Computed values

Compound & Symmetry & Case & Method & Remark & Result & experiment \\
\hline
MnPt$_8$ & I4/mmm & - & rev-vdW-DF2 & - & electronic density of states near the Fermi level (within about 0.2 eV) 1.238 states/eV per atom; spin polarisation in the vicinity of the Fermi level 26.33 %; largest single-site spin moment (m$_{max}$) 3.600 μ_B & - \\
As$_2$Co$_2$Ta & P$\bar{3}$m1 & - & PBEsol+DMFT & - & maximum long-time d-shell magnetic moment in the paramagnetic phase 0.147 μ_B; instantaneous d-shell moment (maximum over sites) 1.385 μ_B; effective mass enhancement 1.278 & - \\
Br$_5$GaK$_4$ & I4 & - & HSE06 hybrid DFT & - & E$_f$ -1.66 eV/atom & - \\
GaSb & R$\bar{3}$m & - & PET-OMAD-S (machine-learned potential) & - & polycrystalline transverse sound velocity 2.056 km/s; elastic-constant Debye temperature T$_D$ 222.7 K & GaSb (F-43m): transverse speed of sound = 2.52 km/s; GaSb (zincblende, F-43m): Debye temperature = 269 K (calorimetric, low-temperature limit) \\
Ag$_2$CdGeSe$_3$Te & Cm & - & HSE06 hybrid DFT & doubtful: it includes the strain energy of another functional's geometry & ΔE$_{mix}$ vs. I$\bar{4}$2m Ag$_2$CdGeTe$_4$ and I$\bar{4}$2m Ag$_2$CdGeSe$_4$ 6.234 meV/atom & - \\
C$_2$Ge$_5$Si$_3$ & R3m & - & PET-OMAD-S (machine-learned potential) & - & bulk elastic modulus 96 GPa & - \\
Ag$_3$Ca$_8$Zn & P422 & - & r2SCAN meta-GGA & - & E$_f$ -0.20 eV/atom & - \\
AsCsZn & C2/m & - & r2SCAN meta-GGA & - & lattice parameter a 14.54 Å; b-axis length 4.198 Å; unit-cell parameter c 6.758 Å; D$_{calc}$ 4.564 g/cm3; avg. NN distance r$_{NN}$ 2.852 Å; lattice angle β of the conventional cell 105.4 ° & - \\
MgRhAl & P-62m & - & DFT (PBEsol) & - & calculated band gap E$_g$ 0.00 eV & - \\
At$_2$HY & P6$_3$/mmc & - & PET-MAD-S 1.6+D3(BJ) (machine-learned potential) & - & G$_{VRH}$ 18.05 GPa; VRH Young's modulus 44.84 GPa; C11 81.97 GPa; C12 22.10 GPa; C13 7.91 GPa; C33 40.75 GPa & - \\
KSrHgAs & F-43m & on the lattice of KSrHgSb & HSE06 hybrid DFT & - & calculated minimum direct energy gap 1.173 eV & - \\
CuInBi & P63mc & - & optB88-vdW & - & lowest zone-centre optic mode frequency (negative when imaginary) 34.07 1/cm & - \\
CaSe$_4$Sn$_3$ & Pm$\bar{3}$m & - & rVV10 & doubtful & ΔE$_{mix}$ vs. Fm$\bar{3}$m SnSe and Fm$\bar{3}$m CaSe 1.970 meV/atom & - \\
W2RuNi & I4/mmm & - & r2SCAN meta-GGA & - & E$_f$ 0.04 eV/atom & - \\
B3As2Sb & Imm2 & +1.5% uniaxial strain along [010] & r2SCAN meta-GGA & - & E$_{strain}$ 2.863 meV/atom; applied uniaxial stress (σ > 0 for tension) 4.047 GPa & - \\
CLiTl & F$\bar{4}$3m & - & LC-ωPBE & - & calculated band gap E$_g$ 3.15 eV & - \\
InLaO & P4/nmm & - & HSE06 hybrid DFT & - & mean atomic volume 24.0 Å3/atom & - \\
I$_2$Se$_2$Sn$_3$ & C2/m & - & r2SCAN meta-GGA & - & mean atomic volume 36.1 Å3/atom & - \\
CoSiZn & P2$_1$/m & - & MACE-MPA-0 (machine-learned potential) & - & mean atomic volume 14.0 Å3/atom & - \\
GeMoPd & P$\bar{6}$2m & - & r²SCAN+SOC & - & E$_f$ -0.09 eV/atom & - \\
AuCa$_2$P$_2$Pt & Amm2 & - & r2SCAN meta-GGA & - & lattice parameter a 8.307 Å; b-axis length 4.129 Å; unit-cell parameter c 7.139 Å; D$_{calc}$ 7.245 g/cm3; avg. NN distance r$_{NN}$ 2.622 Å; avg. distance from Pt to its 3 NNs 2.382 Å & - \\
beta-Mg$_2$O$_7$P$_2$ & - & - & HSE06+BSE & - & RI at 589 nm (incl. excitons) 1.714 & Mg2O7P2 (monoclinic, P21/c): refractive index = 1.604 (at 589 nm) \\
MgO & R3m & - & r2SCAN meta-GGA & - & E$_f$ -2.85 eV/atom & MgO (Fm-3m): formation enthalpy = -601.6 kJ/mol (298 K, microcrystal) \\
Mg2Zn4S5Se & Pmm2 & - & DFT (PBEsol) & without LO-TO splitting & top zone-centre optical mode 324 1/cm & - \\